formula, symmetry, functional, total magnetic moment per atom [μB per atom]
InFeBr6, No. 2, HSE06, 0.00
CuFe2IO6, No. 146, PBEsol, 0.00